Calculated properties

## Cs2 Pt1 Se1 Te1 (Imm2)
r2SCAN+rVV10 results
electron band mass: 0.86 m_0

## β-zinc pyrovanadate
DFT-r2SCAN results
electron band mass: 2.10 m_0

## Be1 Cd1 Te2 (Pna2₁)
r2SCAN+rVV10 results
electron band mass: 0.40 m_0

## Co1 Li1 Mn1 O4 (Imma)
r2SCAN+U results
electron band mass: 1.70 m_0

## Ba5 O11 Ta2 (C2/c)
DFT-r2SCAN results
electron band mass: 1.60 m_0

## C₁₂H₈N₆O₂S₂ (P-1)
r2SCAN+rVV10 results
electron band mass: 3.80 m_0

## Na2 Np3 Rb1 S8 (Cm)
r2SCAN+rVV10 results
electron band mass: 3.90 m_0

## Bi4 Mn1 Se7 (C2/m)
r2SCAN+rVV10 results
electron band mass: 0.19 m_0

## As2 K2 O6 Zr1 (P-3m1)
DFT-r2SCAN results
electron band mass: 0.89 m_0

## wurtzite gallium(III) antimonide (P6₃mc)
r2SCAN+rVV10 results
electron band mass: 0.12 m_0
experiment: GaSb (phase not stated): electron mass 0.042 m_e (averaged effective mass)

## C₈H₁₃NO₂ (P2₁)
r2SCAN+rVV10 results
electron band mass: 5.50 m_0

## As1 Cs3 O3 S1 (P2₁/m)
r2SCAN+rVV10 results
electron band mass: 0.46 m_0

## HgGaPaO5 (C2/c)
DFT-r2SCAN results
electron band mass: 0.96 m_0

## Ba1 Ga3 O7 Y1 (Cmm2)
DFT-r2SCAN results
electron band mass: 0.40 m_0

## Li4 S8 Tb1 Y3 (R-3m)
DFT-r2SCAN results
electron band mass: 0.49 m_0

## Na1 O12 Pu3 Rb2 (R-3m)
DFT-r2SCAN results
electron band mass: 2.10 m_0